## indium aluminum nitride (InAl<sub>4</sub>N<sub>5</sub>) (Imm2)
N12 results
volume: 11.0 Å³/atom

## niobium bismuth sulfide (Nb<sub>2</sub>BiS<sub>6</sub>) (C2/m), (001) biaxial strain, ε = -1.5%
DFT (PBEsol) results
volume: 22.2 Å³/atom

## intermetallic Pd<sub>2</sub>AgSn (P4/mmm)
MACE-MPA-0 (machine-learned potential) results
bulk modulus: 106 GPa

## intermetallic CoIn<sub>3</sub> (P4<sub>2</sub>/mnm), (100) biaxial strain, ε = -0.8%
DFT (PBEsol) results
density of states within about 0.4 eV of the Fermi level: 0.419 states/eV per atom
energy relative to the unstrained cell: 1.339 meV/atom
mean in-plane stress, positive in tension: -1.327 GPa